Computed values

amorphous Si3N4, surface groups: 4.3 NH2/nm² + 4.3 NH/nm², reaction NH2* + ethanedithiol → C2H5S2* + NH3 (ethanedithiol = 1,2-ethanedithiol), 1.16 nm² cell, gas at 10 Pa by transition-state theory on r²SCAN+rVV10 (remark: this method missed its lab check on sticking probabilities; a higher saddle may lie on the way; its edge-sharing tetrahedra may be unusually reactive; one patch of a glass that a learned potential made; the saddle covers only part of the step; the slab has a lower form) -> Arrhenius activation energy of the reaction from the adsorbed state (250 °C) 0.96 eV, log10 of the prefactor of the reaction from the adsorbed state in s⁻¹ (250 °C) 11.0, log10 of the rate constant of the reaction from the adsorbed state in s⁻¹ (250 °C) 1.7, log10 of the reverse rate constant in s⁻¹ (250 °C) 12.2, log10 of the reaction probability per collision (250 °C) -8.1
amorphous SiO2 with 4.1 OH per nm², carrying the product of O-H* + Ru(EtCp)(dmpd) → O-Ru(EtCp)* + Hdmpd, reaction Ru(EtCp)* + H2 → RuH* + EtCpH, 1.45 nm² cell, gas at 10 Pa by transition-state theory on HSE06-D3(BJ)//r²SCAN+rVV10 (remark: not checked against measurements; one patch of a glass that a learned potential made; the precursor's own reaction is doubtful; the reference surface isn't in its lowest form; the reference surface relaxed to a lower form; the saddle may be that of another motion; the slab has a lower form; with estimated vibrations) -> Arrhenius activation energy of the reaction from the adsorbed state (250 °C) 1.57 eV, log10 of the rate constant of the reaction from the adsorbed state in s⁻¹ (250 °C) -2.4, log10 of the reverse rate constant in s⁻¹ (250 °C) 2.8, log10 of the forward rate per site in s⁻¹, ignoring the reverse reaction (250 °C) -9.5
clean W(110), reaction Ru(EtCp)2 → C14H17Ru* + H* (by C-H scission; Ru(EtCp)2 = bis(ethylcyclopentadienyl)ruthenium) at a full inhibitor layer of butanethiol (bound by BuSH → C4H9* + S* + ½ H2; 2.7 per nm²), 1.48 nm² cell, gas at 10 Pa by transition-state theory on optB88-vdW//r²SCAN+rVV10 (remark: not checked against measurements; an unconfirmed saddle; the inhibitors move aside, over an unknown barrier; with estimated vibrations) -> Arrhenius activation energy of the reaction from the adsorbed state (250 °C) 1.20 eV, log10 of the rate constant of the reaction from the adsorbed state in s⁻¹ (250 °C) 1.0, log10 of the reverse rate constant in s⁻¹ (250 °C) 5.4, log10 of the reaction probability per collision (250 °C) -7.5